DFT results

Compound; Space group; Method; Volume per atom [A^3/atom]
ZnIn; No. 194; r2SCAN; 21.1